## ordered In₀.₂₅Al₀.₇₅P₀.₂₅As₀.₇₅ (Cm, No. 8)
GW (G₀W₀@PBE) results
calculated band-gap energy: 1.87 eV

## Sr2Hf2SiCl5 (Immm), +1% biaxial strain in the (010) plane
GGA-PBE results
calculated band-gap energy: 0.00 eV

## Pt3NiGe2Si2 (Pm), +3.6% uniaxial strain along [010], other dimensions held
GGA-PBE results
calculated band-gap energy: 0.00 eV

## NbW₃S₇Se (P3m1, No. 156)
LDA (VWN) results
calculated band-gap energy: 0.00 eV